DFT results

According to DFT-PBEsol, double perovskite Ba2NbO6Y (+1% [111] uniaxial strain, lateral dimensions fixed) has a lowest optical phonon at the zone centre (negative if imaginary) of -98.65 cm⁻¹, a mean electronic relative permittivity of 4.874, a long-wavelength refractive index (mean over directions) of 2.208 and a birefringence (extraordinary less ordinary index) of 0.002.
At the DFT-PBEsol level, Pt3Fe3Cu2 in Cmmm shows a lowest optical phonon at the zone centre (negative if imaginary) of 86.84 cm⁻¹.
According to SevenNet-l3i5 (machine-learned potential), HfRuNiSi2 in Cccm has a lowest optical phonon at the zone centre (negative if imaginary) of 44.73 cm⁻¹.
At the DFT-PBEsol level, AgCa2CuF2S2 in P-4m2, No. 115 shows a lowest optical phonon at the zone centre (negative if imaginary) of -62.99 cm⁻¹, an onset of strong absorption (10 per μm) of 3.020 eV, a reflectance at 589 nm of 21.58 %, a refractive index at 589 nm of 2.718, an extinction coefficient at 589 nm of 0.201 and a refractive index at 193 nm of 2.025.
At the DFT-r2SCAN level, CdPb5S3Se3 in P4/mmm, No. 123 shows a lowest optical phonon at the zone centre (negative if imaginary) of -36.89 cm⁻¹.
At the PET-OMat-S (machine-learned potential) level, Hf2Ni2Pd2Sb4Ti in Pm, No. 6 shows a lowest optical phonon at the zone centre (negative if imaginary) of 34.29 cm⁻¹.
At the PET-OMAD-S (machine-learned potential) level, BaCaMg4Sb4 in Cmmm, No. 65 shows a lowest optical phonon at the zone centre (negative if imaginary) of -38.47 cm⁻¹.
At the DFT-HSE06 level, Fe6Ga2N in Fm-3m, No. 225 (remark: doubtful) shows a lowest optical phonon at the zone centre (negative if imaginary) of -442.1 cm⁻¹.
At the DFT-PBEsol level, α-NbO2 in I41/a (at 1.5 GPa) shows a lowest optical phonon at the zone centre (negative if imaginary) of 66.59 cm⁻¹.
At the MACE-MPA-0+D3(BJ) (machine-learned potential) level, Al8As7Sb in R3 shows a lowest optical phonon at the zone centre (negative if imaginary) of 82.12 cm⁻¹.
According to PET-OMAD-S (machine-learned potential), Ge10SiC in Cm has a lowest optical phonon at the zone centre (negative if imaginary) of 57.72 cm⁻¹.
According to MACE-MPA-0+D3(BJ) (machine-learned potential), CdMg2O4Zn in Pm, No. 6 has a lowest optical phonon at the zone centre (negative if imaginary) of 70.63 cm⁻¹.
At the MACE-MPA-0 (machine-learned potential) level, In2BiSe in R-3m shows a lowest optical phonon at the zone centre (negative if imaginary) of 51.94 cm⁻¹.
At the PET-OMat-S (machine-learned potential) level, Be2Mg3Se2Te3 in R3m, No. 160 shows a lowest optical phonon at the zone centre (negative if imaginary) of 28.15 cm⁻¹.
According to DFT-PBEsol, CIn2Zr2 in R-3m, No. 166 has a lowest optical phonon at the zone centre (negative if imaginary) of 50.23 cm⁻¹.
At the r2SCAN+rVV10 level, HfS2Se2Sn in Cm, No. 8 shows a lowest optical phonon at the zone centre (negative if imaginary) of 50.93 cm⁻¹.
According to DFT-r2SCAN, a 2D form of Cd2SSe has a lowest optical phonon at the zone centre (negative if imaginary) of 58.89 cm⁻¹.
At the MACE-MPA-0 (machine-learned potential) level, Hg3Ni2Y3 in P-62m, No. 189 shows a lowest optical phonon at the zone centre (negative if imaginary) of 55.46 cm⁻¹.
According to MACE-MPA-0 (machine-learned potential), Cl6IrLiTl in P312, No. 149 (remark: doubtful: it relaxed to a cell whose proportions differ from the given one's by over 8%) has a lowest optical phonon at the zone centre (negative if imaginary) of 34.40 cm⁻¹.
According to MACE-MPA-0 (machine-learned potential), Co3PdSc4 in R-3m, No. 166 has a lowest optical phonon at the zone centre (negative if imaginary) of 109.5 cm⁻¹.
According to DFT-r2SCAN, CaLaMg6 in P-6m2, No. 187 has a lowest optical phonon at the zone centre (negative if imaginary) of 52.86 cm⁻¹.
According to DFT-PBEsol, AsFSr in Cmcm, No. 63 has a lowest optical phonon at the zone centre (negative if imaginary) of 87.52 cm⁻¹.
According to DFT-HSE06, Al8W in I4/mmm, No. 139 has a lowest optical phonon at the zone centre (negative if imaginary) of 103.7 cm⁻¹.
According to SevenNet-l3i5 (machine-learned potential), In2CN2O2 in P-3m1 has a lowest optical phonon at the zone centre (negative if imaginary) of 80.85 cm⁻¹.